First-principles data

At the PBE level, Pb4SO3 (space group Pm, #6) (remark: doubtful: it includes the strain energy of another functional's geometry) shows a PbO–PbS mixing energy (Pbcm endmembers as reference) of 153.5 meV/atom.
According to PBE, Pb4S3O (space group Pm, #6) (remark: doubtful: it includes the strain energy of another functional's geometry) has a PbO–PbS mixing energy (Pbcm endmembers as reference) of 90.91 meV/atom.